Computed values

With PBEsol, we obtain for NbCu6Al5 intermetallic (Cmmm) (remark: doubtful: it relaxed to a cell whose proportions differ from the given one's by over 8%) a density of states within about 0.4 eV of the Fermi level of 0.414 states/eV per atom.

With SG4, we obtain for MoRu4Al3 intermetallic (Cmmm) a density of states within about 0.4 eV of the Fermi level of 0.405 states/eV per atom.

Calculations on the rhodium manganese nickel selenide RhMnNi2Se8 (C2/m) (external pressure of 1 GPa) with r2SCAN+rVV10 (remark: not the ground state) yield a density of states within about 0.4 eV of the Fermi level of 0.357 states/eV per atom, a spin polarisation near the Fermi level of 7.08 % and a largest spin moment on one atom of 3.290 μB.

With MS-PBEl, we obtain for ordered Mg0.5Cd0.5Y3Sn2 (P4/mmm) a density of states within about 0.4 eV of the Fermi level of 0.734 states/eV per atom.

With r²SCAN, we obtain for Nb2MoIr3Co6 (Pmmm) (-1.2% biaxial strain in the (001) plane) a density of states within about 0.4 eV of the Fermi level of 0.650 states/eV per atom, a spin polarisation near the Fermi level of -30.09 % and a largest spin moment on one atom of 1.046 μB.

With rVV10+SOC, we obtain for the titanium vanadium tin sulfide TiV2SnS8 (P2/m) a density of states within about 0.4 eV of the Fermi level of 0.541 states/eV per atom, a largest spin moment on one atom of 1.080 μB and a largest orbital moment on one atom, in size of 0.027 μB.

Calculations on the zirconium vanadium cobalt germanide ZrV3Co4Ge4 (Pm) (constrained to the V3WCo4Ge4 lattice) with PBEsol yield a density of states within about 0.4 eV of the Fermi level of 0.833 states/eV per atom.

Calculations on CrNi2In intermetallic (Pm-3m) with r²SCAN yield a density of states within about 0.4 eV of the Fermi level of 0.746 states/eV per atom, a spin polarisation near the Fermi level of 9.08 % and a largest spin moment on one atom of 2.885 μB.